First-principles data

anisotropic Eliashberg theory in r2SCAN gives Sc3AlN [Pm-3m] a superconducting temperature by anisotropic Eliashberg theory in r2SCAN of 0.0 K.

anisotropic Eliashberg theory in r2SCAN gives PdLi2Sb [F-43m] a superconducting temperature by anisotropic Eliashberg theory in r2SCAN of 0.4 K.

anisotropic Eliashberg theory in r2SCAN predicts that HfZrCu [P4/nmm] has a superconducting temperature by anisotropic Eliashberg theory in r2SCAN of 0.1 K.

anisotropic Eliashberg theory in r2SCAN predicts that Sr3Ra [Pm-3m] has a superconducting temperature by anisotropic Eliashberg theory in r2SCAN of 0.0 K.